Calculated properties

Calculations on Ti₂O₃ in Immm with HSE (remark: doubtful: it relaxed to a cell whose proportions differ from the given one's by over 8%) yield a density of states within about 0.4 eV of the Fermi energy of 0.064 states/eV per atom.